Calculated properties

Q: What does hybrid DFT (HSE06) give for the (010) surface of Ge3SSeTe (space group Cm) (5.9 Å film)?
A: The calculated E_g is 0.9 eV.

Q: What does PBEsol+DMFT give for the (010) surface of BaAg2VS4 (space group I222) (3.5 Å film)?
A: The maximum long-time d-shell magnetic moment in the paramagnetic phase is 1.084 μB, the max. instantaneous d moment is 1.880 μB and the mass enhancement factor is 2.577.

Q: What does DFT (r2SCAN) give for the (100) surface of ZrIr2In (space group I4/mmm) (6.4 Å film)?
A: The electron work function is 4.2 eV.

Q: What does SevenNet-0 (machine-learned potential) give for Ca4SO3Cl4 (space group C2) (remark: doubtful: it includes the strain energy of another functional's geometry)?
A: The enthalpy of formation is -2.1 eV/atom.

Q: What does DFT (r2SCAN) give for Ti₂PS₂ (space group R3̄m, No. 166) (remark: doubtful: it includes the strain energy of another functional's geometry)?
A: The enthalpy of formation is -1.4 eV/atom.

Q: What does r2SCAN+SOC give for a neutral Ta vacancy (site 1 of 5) in Ta5W2VC8 (space group Cm) (48-atom cell)?
A: The D(E) averaged from about 0.4 eV below to about 0.4 eV above E_F is 0.323 states/eV per atom.

Q: What does DFT (r2SCAN) give for the (110) TiSnS₄ surface (space group Imma, No. 74) (5.0-Å-thick slab)?
A: The EA is 5.1 eV.

Task: estimate the hybrid DFT (HSE06) result for Hf₄Zn₅GaAl₆ (space group Cm, No. 8) (far configuration) (remark: doubtful: the average over energy may be far from the value at the Fermi level itself, and can even change the other way).
Answer: D(E) averaged from about 0.4 eV below to about 0.4 eV above E_F 0.229 states/eV per atom

Q: What does BEEF-vdW give for Rh(Ge) (q = 0) (site 3 of 3) in Sr₂Rh₃PdGe₄ (space group P4̄m2, No. 115) (supercell size: 30 atoms)?
A: The D(E) averaged from about 0.4 eV below to about 0.4 eV above E_F is 0.609 states/eV per atom.

Task: estimate the DFT (r2SCAN) result for Al(La) (q = 0) in La₂Zn₃InAl₄ (space group P4̄m2, No. 115) (30-atom cell, μ_i = μ_i(pure element)).
Answer: formation enthalpy 3.4 eV

Task: estimate the LAK result for the (001) K₂TlBr₃ surface (space group Immm, No. 71) (20.9-Å-thick slab) (remark: doubtful: it includes the strain energy of another functional's geometry).
Answer: specific surface energy 0.3 J m-2

Task: estimate the HSE12 result for H2MnPO5 (space group C2/c) (remark: not the ground state).
Answer: calculated largest spacing between adjacent energy levels near the Fermi level 4.192 eV, calculated HOMO-LUMO energy gap ΔE_HL 4.192 eV and maximum spin magnetic moment on a single atom 3.505 μB

Q: What does rev-vdW-DF2 give for an isolated sheet of HfZrTaS₆ (space group Cm, No. 8) (thickness 1 layer)?
A: The enthalpy of formation is -1.4 eV/atom.

Task: estimate the BEEF-vdW result for Pb(As) in La₄BiAs₂ (space group P2₁/m, No. 11) (site fraction 1/8).
Answer: D(E) averaged from about 0.4 eV below to about 0.4 eV above E_F 0.866 states/eV per atom

Task: estimate the hybrid DFT (HSE06) result for As(Ni) (q = 0) in Zr₃Ni₄Sb₂As₂ (space group Fmm2, No. 42) (supercell size: 33 atoms).
Answer: calculated HOMO-LUMO energy gap ΔE_HL 0.000 eV

Task: estimate the SCAN+rVV10 result for V(Te) (q = 0) (6-fold site) in a sheet of Bi₂Sb₂S₃Te₃ (supercell size: 20 atoms).
Answer: EA 4.7 eV